First-principles data

According to HISS, an Au substitutional on Hf (Au_Hf) in ordered Hf0.5Zr0.5O2 in Pc (net spin 0 μB at charge -1 and 1 μB at charge -2) (remark: such barriers missed their lab check, and real ones can be far lower) has an electron capture barrier Eb (classical, CCD, initial charge state q = -1) of 0.38 eV and an Eb (Marcus), electron capture, q = -1 of 0.39 eV.

At the r²SCAN level, C on Si's site next to a vacancy of O in alpha-quartz SiO2 in P3221 (net spin 0 μB at charge +2 and 1 μB at charge +1, in a metastable form at charge +1) (remark: one charge is never the lowest (negative U); an unsure charge correction; such barriers missed their lab check, and real ones can be far lower) shows a classical hole capture barrier at charge +1 from the configuration coordinate diagram of 0.10 eV and a Marcus barrier for hole capture in charge state +1 of 0.17 eV.

At the HSE06 level, Fe on Ga's site next to a vacancy of Ga in wurtzite GaN in P63mc (net spin 2 μB at charge 0 and 3 μB at charge -1) (remark: the spin is unsure; may be a broken-symmetry spin state; the carrier changes its orbital on the way; from an extrapolated curve; such barriers missed their lab check, and real ones can be far lower) shows an electron capture barrier Eb (classical, CCD, initial charge state q = 0) of 0.92 eV and a classical hole capture barrier at charge -1 from the configuration coordinate diagram of 0.91 eV.

According to HISS, a Ga substitutional on Al neighboring an Al vacancy (Ga_Al–V_Al) in 2H-AlN (net spin 1 μB at charge -2 and 0 μB at charge -3, in a metastable form at charge -2) (remark: such barriers missed their lab check, and real ones can be far lower) has an electron capture barrier Eb (classical, CCD, initial charge state q = -2) of 1.61 eV, an Eb (Marcus), electron capture, q = -2 of 1.62 eV and a Marcus barrier for hole capture in charge state -3 of 1.75 eV.